Formula; Space group; System; Functional; Remark; Result
AlAu2Hf2; Cmmm; -; DFT (r2SCAN); -; "absolute value of the nuclear quadrupole coupling constant of gold 484 MHz; highest nuclear quadrupole resonance frequency of gold 245 MHz"
Ga4IrLa2Pt3; P-4m2; -; DFT (r2SCAN); -; "absolute value of the nuclear quadrupole coupling constant of iridium 124 MHz; highest nuclear quadrupole resonance frequency of iridium 62.0 MHz"
rhombohedral RbErS2(10-14)/cubic lead selenide (110); -; -; r2SCAN+rVV10 with HSE06 band edges; "4f levels left out; this method missed its lab check"; CBM of RbErS2 relative to PbSe 1.76 eV
chalcopyrite AgAlS2; -; Sr incorporated on the Ag sublattice (Sr_Ag), at the defect's most favorable μ limit; r2SCAN with HSE06 band edges; further charges may be stable; defect formation energy ΔHD,q (q = -1, EF = EV) 6.76 eV